{"formula": "Na2MgSnTe4", "sg": "I-42m", "xc": "DFT-r2SCAN", "electronic permittivity": 7.45}
{"formula": "Tl2HgSnS4", "sg": "I-42m", "xc": "DFT-r2SCAN", "electronic permittivity": 7.32, "lowest optical vibration [cm⁻¹]": 11, "highest vibration at Γ, with the longitudinal shift [cm⁻¹]": 364, "largest principal refractive index": 2.86, "mean Born charge of Sn [e]": 3.03}
{"formula": "CaZn(SeCN)4", "sg": "P-1", "xc": "DFT-r2SCAN", "electronic permittivity": 3.51, "lowest optical vibration at Γ [cm⁻¹]": -24, "highest vibration at Γ, with the longitudinal shift [cm⁻¹]": 2189}
{"formula": "LiI", "sg": "P63mc", "xc": "DFT-r2SCAN", "electronic permittivity": 3.07, "experimental value": "LiI (phase not stated): electronic permittivity = 3.8 (4 K)"}
{"formula": "SrMgAsH", "sg": "P3m1", "xc": "DFT-r2SCAN", "electronic permittivity": 6.91, "lowest optical vibration at Γ [cm⁻¹]": 99, "highest vibration at Γ, with the longitudinal shift [cm⁻¹]": 1109, "mean frequency of the polar vibrations [cm⁻¹]": 123}
{"formula": "Cs2CaHfO4", "sg": "I-4", "xc": "DFT-r2SCAN", "electronic permittivity": 3.01, "lowest optical vibration at Γ [cm⁻¹]": 49, "highest vibration at Γ, with the longitudinal shift [cm⁻¹]": 752}
{"formula": "KPd2Se3", "sg": "R-3m", "xc": "DFT-r2SCAN", "electronic permittivity": 10.93}
{"formula": "NaSnP", "sg": "P63mc", "xc": "DFT-r2SCAN", "electronic permittivity": 8.97, "lowest optical vibration at Γ [cm⁻¹]": 37, "highest vibration at Γ, with the longitudinal shift [cm⁻¹]": 323}
{"formula": "rhombohedral aluminum fluoride", "xc": "DFT-r2SCAN", "electronic permittivity": 1.93, "lowest optical vibration [cm⁻¹]": 120, "highest vibration at Γ, with the longitudinal shift [cm⁻¹]": 805, "polar coupling factor 1/ε∞ − 1/ε0": 0.308}
{"formula": "KSnSb", "sg": "P63mc", "xc": "DFT-r2SCAN", "electronic permittivity": 9.81}
{"formula": "IrGeP", "sg": "Pmn21", "xc": "DFT-r2SCAN", "electronic permittivity": 19.59}
{"formula": "CsTaB2O6", "sg": "Cm", "xc": "DFT-r2SCAN", "electronic permittivity": 3.23, "lowest optical vibration [cm⁻¹]": 53, "highest vibration at Γ, with the longitudinal shift [cm⁻¹]": 1502, "largest principal refractive index": 1.81, "largest principal Born charge of Ta [e]": 8.99}
{"formula": "lithium trifluoroberyllate (LiBeF3)", "sg": "P-421c", "xc": "DFT-r2SCAN", "electronic permittivity": 1.60}
{"formula": "PdV2O6", "sg": "P2/m", "xc": "DFT-r2SCAN", "electronic permittivity": 4.90, "lowest optical vibration [cm⁻¹]": -22, "highest vibration at Γ, with the longitudinal shift [cm⁻¹]": 1019, "largest principal refractive index": 2.51, "largest principal Born charge of V [e]": 5.94}
{"formula": "PbLuCuS3", "sg": "Cmcm", "xc": "DFT-r2SCAN", "electronic permittivity": 9.03}
{"formula": "Ac2Zr3O9", "sg": "P2/c", "xc": "DFT-r2SCAN", "electronic permittivity": 4.34, "lowest optical vibration at Γ [cm⁻¹]": 23, "highest vibration at Γ, with the longitudinal shift [cm⁻¹]": 814, "mean frequency of the polar vibrations [cm⁻¹]": 31}